Q: What does DFT-r2SCAN give for the (100) face of PdY3 [Pnma, #62] (outermost layer 2 Y, subsurface Pd)?
A: The outward displacement of the outermost Y atoms relative to the slab centre is -0.26 Å.

Q: What does r2SCAN+rVV10 give for the (10-10) face of Mg5Te4Se [P3m1, #156] (outermost layer Mg5Te5, subsurface Mg5Te3Se2 and, on the other side, outermost layer Mg5Te3Se2, subsurface Mg5Te5)?
A: The averaged surface energy E_surf is 0.43 J m-2, the filled surface-state position with respect to the VB maximum is 0.21 eV and the azimuthally averaged mean surface stress (tensile > 0) is 0.1 N/m.